chalcopyrite CuAlS2, Ge incorporated on the Cu sublattice, site fraction 1/10 by HSE06 -> substitution energy E_sub 3.62 eV
YRh2Sn in P6_3/mmc, Sb incorporated on the Sn sublattice, site fraction 1/8 by HSE06 -> substitution energy E_sub -0.42 eV
ordered In0.875Ga0.125As in I-4m2, Sn incorporated on the In sublattice (site 3 of 3), site fraction 1/14 by r2SCAN (remark: doubtful: it includes the strain energy of another functional's geometry) -> substitution energy E_sub 1.13 eV
Sc3Ni2In4 in P-6, Cd incorporated on the In sublattice (11-fold site), site fraction 1/12 by r2SCAN+rVV10+SOC (remark: doubtful: it includes the strain energy of another functional's geometry) -> substitution energy E_sub 0.26 eV
Cd4Zn2S5Se in P3m1, Sb incorporated on the Cd sublattice (site 1 of 4), site fraction 1/12 by PBEsol -> substitution energy E_sub 2.35 eV
BaSn2Ge2 in I4/mmm, Cs incorporated on the Ba sublattice, site fraction 1/5 by rev-vdW-DF2 (remark: doubtful: it includes the strain energy of another functional's geometry) -> substitution energy E_sub 0.99 eV
chalcopyrite CuBSe2, Cl incorporated on the Se sublattice, site fraction 1/16 by PBEsol -> substitution energy E_sub 0.84 eV
RbNaMg2Bi2 in P4mm, Li substituting for Mg, 1 in 8 by WC (remark: doubtful: it includes the strain energy of another functional's geometry) -> substitution energy E_sub 0.18 eV
stannite Cu2HgSiTe4, S incorporated on the Te sublattice, site fraction 1/16 by r2SCAN+rVV10 -> substitution energy E_sub -0.56 eV
In2GaP2As in I-4m2, Sn incorporated on the Ga sublattice, site fraction 1/5 by PET-OMAD-S (machine-learned potential) -> substitution energy E_sub 0.64 eV
Ni8N in Fm-3m, Pd incorporated on the Ni sublattice (13-fold site), site fraction 1/32 by r2SCAN -> substitution energy E_sub 0.51 eV
PtSi2 in Pnnm, Al incorporated on the Si sublattice, site fraction 1/16 by LDA (remark: doubtful: it includes the strain energy of another functional's geometry) -> substitution energy E_sub 0.09 eV